Calculated properties

compound & case & functional & shortest Cu–Ir interatomic distance involving the solute [Å] & Bader charge of the Cu solute [e] & Voronoi atomic volume of segregated Cu [Å3] \\
\hline
Cu-doped Σ7 (321)[-111] symmetric tilt grain boundary in fcc Ir & most energetically favourable site, 1 impurity atom per 0.83 nm² & r2SCAN & 2.71 & 0.39 & 14.4 \\